{"formula": "isolated neutral Ge–Bi atom pair", "case": "lowest electronic state found, head-on collision, vs. center-of-mass energy", "xc": "scalar-relativistic PBE0", "remark": "not checked against measurements", "minimum interatomic separation R_min in a collision at 300 eV [Å]": 0.940, "minimum interatomic separation R_min in a collision at 1000 eV [Å]": 0.697, "minimum interatomic separation R_min in a collision at 3000 eV [Å]": 0.510}
{"formula": "α-PbO2-type (TiO2)_16 cell with Al occupying 1 and V occupying 1 of the Ti positions", "case": "minimum-energy configuration among those examined, symmetry C2, at zero applied stress", "xc": "r²SCAN+rVV10", "remark": "not checked against measurements; the α-PbO2-type cell's phonons weren't tested", "average Ti bond length [Å]": 1.936, "effective coordination number of Ti": 5.5, "average Al bond length [Å]": 1.911, "effective coordination number of Al": 6, "average V bond length [Å]": 1.801, "effective coordination number of V": 4.5}
{"formula": "Langmuir–Hinshelwood step N(CH3)2* + H2O* → HN(CH3)2* + OH* on W(110)", "xc": "optB88-vdW//rev-vdW-DF2", "remark": "not checked against measurements", "ΔE of reaction with adsorbates at infinite separation [eV]": -0.63}
{"formula": "N occupying the oxygen site in underdense a-InGaZnO4 (ρ = 5.24 g cm⁻³)", "case": "O site, bond lengths before defect formation: 1.82 Å to Ga, 1.90 Å to Zn, 2.11 Å to In, ε_F at CBM, vs. ½N2 and ½O2", "xc": "HSE06 hybrid DFT", "remark": "a learned potential made the glass; not checked against measurements, and a related check on crystals missed; a single hole may be bound too weakly; one site in one model", "formation energy in charge state 0 [eV]": 4.65}
{"formula": "gas-phase SnCl2Br fragmenting into SnCl2 and atomic bromine", "xc": "r²SCAN-D4//ωB97X-D3(BJ)", "remark": "not checked against measurements", "0 K bond dissociation energy [eV]": 1.54}
{"formula": "alpha-quartz silica", "case": "substitutional arsenic impurity at the oxygen site (AsO), μ_tot(q = +2) = 1 μB, μ_tot(q = +1) = 0 μB, q = +2 in a metastable atomic configuration", "xc": "r2SCAN meta-GGA", "remark": "the spin is unsure; a lower state was found; such values missed their lab check", "energy of the effective phonon mode at charge +2, 1D configuration coordinate for the +2/+1 transition [meV]": 18, "lattice relaxation energy in charge state +1, starting from the relaxed structure of charge state +2 [eV]": 1.60, "S (q = +1, from the q = +2 geometry)": 89, "energy of the effective phonon mode at charge +1, 1D configuration coordinate for the +2/+1 transition [meV]": 15, "PL band width W(0 K) for electron capture by the +2 state [eV]": 0.57}
{"formula": "H/Si(100)-(2×1) with H-Si-Si-H dimers", "case": "etch step (*Si)2(*SiH)SiF + HF(g) → (*Si)2SiF2 + *SiH2 (HF breaking the Si-Si dimer bond; doped with As; As in place of a subsurface Si, two bonds from the site), A_cell = 1.18 nm²", "xc": "r²SCAN+rVV10", "remark": "not checked against measurements; a state is metallic, and so sensitive to the k-mesh", "adsorption energy of the pre-reaction complex (negative if exothermic) [eV]": -0.39}
{"formula": "Ru adatom on free-standing monolayer 2H-MoS2", "xc": "r²SCAN+rVV10", "favoured charge state q for E_F in the middle of the gap [e]": 0.00}
{"formula": "reaction RhH(PF3)4(g) + 23/2 CH3CH(CH3)OH(g) → Rh(s) + 23/2 CH3C(CH3)O(g) + 4 PH3(g) + 12 HF(g)", "xc": "ωB97M(2) with measured sublimation enthalpies", "remark": "the same calculation in ωB97M-V missed its lab check", "298 K reaction enthalpy [eV]": 14.78}
{"formula": "monoclinic (P21/c) ZrO2 with Zn on 3.12% of the cation sites and compensating vacancies on 1.56% of the O sites", "case": "clamped to the polar phase's (001) plane at 0% biaxial strain, in its own lowest orientation, one quasi-random Zr31ZnO63 cell", "xc": "r²SCAN+rVV10", "remark": "not checked against measurements", "calculated E_gap (counting any defect levels) [eV]": 4.18}
{"formula": "a Ge dangling bond (backed by three Ge) near the interface of GeO2 on Ge(001) (model 2)", "case": "0.2 Å into the Ge from interface 2, total charge 0, reaction: Ge• + H2 → Ge-H + H", "xc": "r²SCAN+rVV10", "remark": "one path at one site in one model; the released atom ends up bonded, not free; not checked against measurements", "barrier for the forward reaction [eV]": 1.41, "reverse reaction barrier [eV]": 1.25, "reaction energy ΔE_r (E_FS − E_IS) [eV]": 0.16}
{"formula": "reaction CH3C(CH2)CH3* → CH3C(CH2)CH2* + H* on Al-terminated RuAl(100) precovered with 1.9 tmm per nm²", "case": "1.07 nm² cell, tmm: trimethylenemethane", "xc": "RPBE//rev-vdW-DF2", "remark": "any barrier to entering the layer is left out", "E_a,app (from the gas-phase reactant) [eV]": 1.44}
{"formula": "amorphous indium zinc oxide with an atomic In:Zn ratio of 1:3", "case": "Zn atom (bonded to 4 O at 1.96 to 2.01 Å), quenched sample no. 3, free of defects", "xc": "HSE06 on r²SCAN geometries", "remark": "such values missed their lab check; a learned potential made the glass", "electric quadrupole interaction constant C_Q(⁶⁷Zn) [MHz]": 9.0}
{"formula": "polar orthorhombic (Pca21) HfO2", "case": "(011) film at -2% biaxial strain", "xc": "r²SCAN+rVV10", "calculated density [g/cm^3]": 10.796, "effective polar vibrational mode frequency [cm^-1]": 326}
{"formula": "diffusion of the Si vacancy along the coincidence interface of tetragonal MoSi2(110) with two sheets of graphene", "case": "matched at 4:13 surface cells, rotated by 13.9°, graphene strained by 2.1% and 1.8%", "xc": "r²SCAN+rVV10", "remark": "the same calculation in r2SCAN missed its lab check; an idealized interface", "migration activation energy E_a,m parallel to [-111] [eV]": 0.58, "migration activation energy in-plane, at right angles to [-111] [eV]": 0.58, "lowest-direction migration energy relative to bulk [eV]": -0.01, "migration barrier in the easiest direction minus the bulk's, plus the segregation energy [eV]": -1.74}
{"formula": "orthorhombic SrNiIn4", "sg": "Cmcm", "case": "r2SCAN-optimized geometry with lattice parameters a < c < b", "xc": "LAK", "mean Fermi velocity v_F [×10⁵ m/s]": 8.39}
{"formula": "α-ThSi2-type LaSi2", "sg": "I41/amd", "case": "r2SCAN structure", "xc": "DFT (PBEsol)", "areal ballistic conductance for transport normal to the (001) plane [×10¹⁵ S/m²]": 0.514, "areal ballistic conductance for transport normal to the (100) plane [×10¹⁵ S/m²]": 0.551, "areal ballistic conductance for transport normal to the (110) plane [×10¹⁵ S/m²]": 0.557, "areal ballistic conductance for transport normal to the (101) plane [×10¹⁵ S/m²]": 0.541, "areal ballistic conductance for transport normal to the (111) plane [×10¹⁵ S/m²]": 0.556}
{"formula": "gas-phase reaction InBr → In + Br", "xc": "PBE0-D3(BJ)", "remark": "not checked against measurements; spin-orbit coupling is treated only roughly", "bond dissociation enthalpy (BDE) at 298 K [kJ mol⁻¹]": 373.0, "reaction entropy at a temperature of 298 K and a pressure of 1 bar [J/(mol K)]": 89}
{"formula": "Ta solute at the hcp Ru Σ7 (0001) twist grain boundary", "case": "1 solute atom per 1.33 nm²", "xc": "r2SCAN meta-GGA", "remark": "only its sign was checked against measurements", "Rice-Wang strengthening energy per solute atom (positive = strengthening, negative = embrittling), solute in its most stable site on either fracture surface [eV]": -0.12, "change in work of separation per unit area (solute at its most stable site on either fracture surface) [J m-2]": -0.01}
{"formula": "amorphous In-Ga-Zn oxide (In:Ga:Zn = 4:1:1)", "case": "In atom (bonded to 4 O; to 5 O without the defect; 2.49 Å from the defect) at an O vacancy (charge +2; the missing O was bonded to 3 In and 1 Ga; nearest metals Ga at 1.6 Å, In at 2.1 Å, In at 2.5 Å, In at 2.8 Å and In at 3.3 Å)", "xc": "r2SCAN meta-GGA", "remark": "such values missed their lab check, which had only other elements; a learned potential made the glass", "quadrupole coupling constant C_Q of ¹¹⁵In [MHz]": 360, "asymmetry η_Q of the quadrupole coupling tensor": 0.30}
{"formula": "Σ9 (110) twist grain boundary in fcc Cu", "xc": "r²SCAN + Landauer transport", "remark": "this method missed its lab check", "specific resistance (resistance × area) [fΩ m²]": 0.239, "average reflection probability R [%]": 21.9, "ballistic Landauer conductance per unit area [×10¹⁵ S/m²]": 0.9161}
{"formula": "Si adatom on Ru/Si-terminated Pnma Ru2Si(010)", "case": "ideal bulk termination", "xc": "DFT (PBEsol)", "remark": "not checked against measurements; this ideal face wouldn't be stable in equilibrium", "effective formation energy for the stoichiometric composition of the bulk at 300 °C, relative to that bulk [eV]": -0.07}
{"formula": "gaseous FeCp(SiH3)(CO)2", "case": "name: dicarbonyl(cyclopentadienyl)(silyl)iron", "xc": "ωB97M-V//ωB97X-D3(BJ)", "Fe 3d contribution to the orbital from which the electron is removed in vertical ionisation [%]": 76, "C 2p contribution to the orbital from which the electron is removed in vertical ionisation [%]": 13, "O 2p contribution to the orbital from which the electron is removed in vertical ionisation [%]": 8, "root-mean-square orbital radius r_rms of the electron removed by vertical ionization [Å]": 1.3}
{"formula": "wurtzite-type Al0.67Sc0.33N with lanthanum substituted on 4.17% of the cation sites", "case": "zero pressure, one Al30Sc16La2N48 SQS", "xc": "DFT-LDA", "remark": "the same calculation in r2SCAN+rVV10 missed its lab check", "kt² [%]": 23.1}
{"formula": "amorphous In-Ga-Zn oxide (In:Ga:Zn = 2:1:1)", "case": "O atom (bonded to 3 In and 1 Ga at 1.85 to 2.58 Å), defect-free, quenched sample 7", "xc": "r2SCAN meta-GGA", "remark": "such values missed their lab check; a learned potential made the glass; the sign means little, as η is near 1", "¹⁷O quadrupolar coupling constant C_Q [MHz]": 2.13, "asymmetry η_Q of the quadrupole coupling tensor": 0.97}
{"formula": "+2 charge state of a peroxide created by self-trapping of holes in a-Ga-Zn-O (Ga-to-Zn ratio of 1 to 5)", "case": "on atoms within a few Å of an O site at the top of the valence band, originally bonded to Zn at 1.91 Å, Zn at 1.92 Å, Zn at 2.06 Å, Zn at 2.08 Å, Fermi level at the conduction band minimum, against the perfect film", "xc": "DD-PBE0", "remark": "a learned potential made the glass; not checked against measurements, and a related check on crystals missed; one site in one model", "formation energy in charge state +2 [eV]": 5.19}
{"formula": "monoclinic (P21/c) ZrO2 with La on 3.12% and Gd on 3.12% of cation sites and compensating vacancies on 1.56% of O sites", "case": "zero pressure, one Zr30LaGdO63 SQS", "xc": "HSE06 hybrid DFT", "remark": "not checked against measurements", "shortest pseudocubic lattice parameter [Å]": 5.175, "length of the middle pseudocubic axis [Å]": 5.226, "longest pseudocubic lattice constant [Å]": 5.347}
{"formula": "gas-phase dissociative electron attachment e⁻ + Hf(NH2)(NMe2)3 → Hf(NH2)(NMe2)2⁻ + NMe2", "xc": "B2GP-PLYP-D3(BJ)//ωB97X-D3(BJ)", "remark": "not checked against measurements", "0 K thermochemical threshold energy [eV]": 3.90}
{"formula": "gas-phase dissociation SiCl2(OMe)⁻ → SiCl(OMe) + Cl⁻", "xc": "ωB97M-V//ωB97X-D3(BJ)", "remark": "not checked against measurements", "E_diss at 0 K [eV]": 1.66}
{"formula": "F⁻ formation from gaseous CF3CH=CHF by electron-induced ion-pair dissociation, leaving CF3CHCH⁺", "case": "parent molecule: (E)-1,3,3,3-tetrafluoropropene", "xc": "r²SCAN-D4//ωB97X-D3(BJ)", "remark": "not checked against measurements", "0 K thermochemical threshold energy [eV]": 11.23}
{"formula": "Si3N4/Al0.25Ga0.75N (polar faces)", "case": "Si atom (bonded to 4 N at 1.70 to 1.80 Å; 1.8 Å from the defect's centre; 2.6 Å into the amorphous Si3N4 from the interface at the metal face (0001) of Al0.25Ga0.75N) at an N dangling bond (backed by two Si) (charge -1; 3.2 Å into the amorphous Si3N4 from the interface at the metal face (0001) of Al0.25Ga0.75N) in a stack", "xc": "r²SCAN ΔSCF on HSE06 geometries", "remark": "atoms' shifts narrowly missed their lab check; one small model of the interface; the defect has rebonded away from its first site; the frozen core made Si's shifts 12% too large in test molecules", "Si 2p BE shift vs. the same atom without the defect [eV]": -0.83}
{"formula": "one He atom on free-standing graphene with a divacancy", "xc": "transition-state theory on rev-vdW-DF2 on r²SCAN+rVV10 geometries", "remark": "not checked against measurements; rough, by a factor of ten or more; no tunnelling", "log10 k (through-sheet barrier-crossing rate k in s⁻¹ per opening, from gas at 1 bar, 25 °C)": -46.4, "log10 k (through-sheet barrier-crossing rate k in s⁻¹ per opening, from gas at 1 bar, 400 °C)": -16.9}